Calculated properties

Compound & Symmetry & Case & Method & Result \\
\hline
A15 Nb$_3$Ge & Pm-3n, No. 223 & - & r2SCAN & density of states within about 0.4 eV of the Fermi level 1.046 states/eV per atom \\
InAl$_2$As$_3$ & Pmn2$_1$, No. 31 & (100) face, 12.3 Å thick film & PET-OMat-S (machine-learned potential) & surface energy 0.58 J/m2 \\